Simulation summary

We ran GGA-PBEsol on B1 ScS (at 2 gigapascals) and found that its unit-cell edge length a is 5.117 Å, its mass per unit volume is 3.819 g/cm^3, its mean nearest-neighbour distance is 2.558 Å, its minimum first-shell distance around S is 2.558 Å, its first-shell S bond distance (max.) is 2.558 Å and its relative volume change is -1.722 %. In experiments on ScS (Fm-3m) at ambient pressure, the density is 3.66 g/cm³ (x-ray). In experiments on ScS (NaCl type, Fm-3m) at ambient pressure, a = 5.192 Å.
When GaAlN2 [R3m] is calculated with PET-OMAD-S (machine-learned potential), the lattice thermal conductivity at room temperature, averaged over x, y and z is 103.0 W m-1 K-1, the lattice contribution to the thermal conductivity normal to the c axis at room temperature is 128.2 W m-1 K-1 and the directionally averaged lattice thermal conductivity at room temperature without isotope scattering is 111.0 W m-1 K-1.
When Al1 Cu1 Rh2 [P4/mmm] is calculated with DFT-LDA, the elastic Debye temperature θD is 440.6 K.
When rocksalt LaSb [Fm-3m] is calculated with r²SCAN, the ΔEf is -1.54 eV/atom. When it is measured, the formation enthalpy is -70.8 kcal/mol (NaCl type).